First-principles data

potassium cadmium trichloride (010) surface [Pnma], film 8.1 angstroms in thickness; DFT-PBE; electron affinity: 3.49 eV
YBiSSe2 [R3m]; PET-OMat-S+D3(BJ) (machine-learned potential); Hill shear modulus: 17.43 GPa; Hill Young's modulus EH: 43.93 GPa; stiffness matrix element C11: 74.74 GPa; stiffness matrix element C12: 22.20 GPa; stiffness matrix element C13: 17.57 GPa; stiffness matrix element C33: 33.32 GPa
ordered Hf0.5Zr0.5O2 (100) surface [I-4m2], film 4.0 angstroms in thickness; HSE06@PBE; ionization potential (IP): 8.57 eV
ordered Zr0.5Ti0.5Ge0.5Si1.5 (100) surface [C2], film 8.7 angstroms in thickness; DFT-PBEsol; average nearest-neighbor distance ⟨dNN⟩: 2.533 angstrom; film thickness measured between the outermost atomic centers: 6.753 angstrom; minimum interatomic distance: 2.422 angstrom
1T-PtSSe, 2D slab, 1L; DFT (LDA) (remark: doubtful: it includes the strain energy of another functional's geometry); enthalpy of formation: -0.37 eV/atom
CuSn4 [Ccce], (010) surface, 18.1 Å film; DFT-PBE; vacuum work function: 4.00 eV
LaCu2Sn2 (100) surface [P4/nmm], film 6.8 angstroms in thickness; PET-MAD-S 1.6 (machine-learned potential); surface energy γ: 1.04 J/m²
Ta3ZrNb2N3 [Cm]; TPSS (remark: doubtful: it includes the strain energy of another functional's geometry); enthalpy of mixing ΔH_mix from the P31m end members TaNbN and TaZrN: -14.39 meV atom⁻¹
Li2AgCl3 (010) surface [Immm], film 13.1 angstroms in thickness; DFT-HSE06; calculated Eg (direct): 4.491 eV
Cu4OSe [P-43m]; MACE-MPA-0 (machine-learned potential); lowest optical phonon frequency at Γ (imaginary shown as negative): -59.79 cm⁻¹
AgAl3 (010) surface [R-3m], film 5.8 angstroms in thickness; DFT-PBEsol; average nearest-neighbor distance ⟨dNN⟩: 2.711 angstrom; film thickness measured between the outermost atomic centers: 4.146 angstrom; minimum interatomic distance: 2.684 angstrom
TiNbCu2 [P4mm], (110) surface, 4.4 Å film; DFT-r2SCAN; N(E) within ~0.2 eV of EF: 1.024 states/eV per atom
Nb2CSn MAX phase [P63/mmc]; DFT-PBEsol; N(E) within ~0.4 eV of EF: 0.492 states/eV per atom
Ga3Al2As5 [Imm2], (100) surface, 4.1 Å film; DFT-PBE; surface energy γ: 0.50 J/m²
tetragonal iron(II) telluride, 2D slab, 1L; PBE+D3(BJ); cleavage energy: 0.59 J/m²
InGaO3 [Cm], neutral O vacancy (site 2 of 6), 30-atom cell; DFT-PBEsol; average outward relaxation of the first-neighbor shell around the defect: -0.308 angstrom; largest displacement of a host atom: 0.435 angstrom
CoNiAl2 [P4/mmm]; DFT-PBE; unit-cell parameter a: 4.052 angstrom; lattice parameter c: 2.902 angstrom
Cs6OCl4 [R-3c]; DFT-PBE; calculated band gap Eg: 2.29 eV
W2MoCrN4 [P-3m1]; DFT-r2SCAN (remark: doubtful); unit-cell parameter a: 2.834 angstrom; lattice parameter c: 11.09 angstrom
ordered Sn0.5Si2Ge0.5C2 [Cm]; DFT-PBE; cell volume per atom: 13.3 Å3/atom
PrH3O3 [P63/m], (0001) surface, 3.7 Å film; DFT-PBE; surface energy γ: 0.25 J/m²
In2GaB3N3P3 [P31m], neutral P interstitial (P(i)), 36 atoms/cell; DFT-r2SCAN; maximum site-projected spin moment: 0.201 Bohr magnetons
TeSe5 [P1], neutral missing Se atom (V(Se)) (site 1 of 5), 30 atoms/cell; DFT-PBEsol (remark: doubtful); calculated E_LUMO − E_HOMO: 0.000 eV
Ni2AlIn5 [P2/m]; PET-OMat-S (machine-learned potential); cell volume per atom: 20.9 Å3/atom
gallium(III) oxide [R3m]; DFT-PBEsol; calculated band gap Eg: 1.93 eV; vs measured: Ga2O3 (β, C2/m): band gap = 4.85 eV (approximate)
MoRu2Ir2Al4 [P3m1], neutral missing Al atom (V(Al)) (next to 1 Ir, 3 Mo and 6 Ru), 36 atoms/cell; MS2; N(E) within ~0.4 eV of EF: 0.614 states/eV per atom
scandium aluminate (11-20) surface [R-3], film 5.1 angstroms in thickness; DFT-PBE; calculated band gap Eg: 3.23 eV
PdNiSi2 (100) surface [Pmn21], film 6.8 angstroms in thickness; DFT-PBEsol (remark: doubtful: it includes the strain energy of another functional's geometry); surface energy γ: 1.73 J/m²
ordered InGa0.5Al0.5O3 [R3], neutral antisite In on the Al sublattice (In(Al)), 40 atoms/cell; DFT-PBEsol; average outward relaxation of the first-neighbor shell around the defect: 0.167 angstrom; largest displacement of a host atom: 0.206 angstrom
InAl2P3 (010) surface [Imm2], film 17.8 angstroms in thickness; DFT-HSE06; ionization potential (IP): 5.97 eV
MoCoSi [F-43m]; optB86b-vdW; N(E) within ~0.2 eV of EF: 1.347 states/eV per atom; mean Fermi velocity ⟨vF⟩: 1.853 10⁵ m/s; spin polarisation near the Fermi level: 35.02 %; maximum site-projected spin moment: 0.357 Bohr magnetons
HfPdSi [Pnma], (010) surface, 3.8 Å film; DFT-PBEsol; vacuum work function: 4.56 eV